DFT results

| Crystal | Space group | Functional | Remark | Result |
|---|---|---|---|---|
| YNi2Ga2C | P4/mmm | HSE06 | - | V/N 13.7 A^3/atom |
| HfTa4 | C2/m | r2SCAN | without LO-TO splitting | highest-frequency Γ mode without LO–TO splitting 140 cm⁻¹ |